Simulation summary

triclinic Lu2V2O7 [P1]
functional: r2SCAN+U and HSE06
strongest infrared line: 607 cm-1
strongest infrared line's intensity: 2021 km/mol
total infrared intensity: 16446 km/mol
highest polar longitudinal frequency: 886 cm-1

monoclinic CrTeSe4 [P2/m]
functional: r2SCAN+rVV10
mean phonon frequency (Cr): 219 cm-1
mean phonon frequency (Te): 124 cm-1
mean phonon frequency (Se): 137 cm-1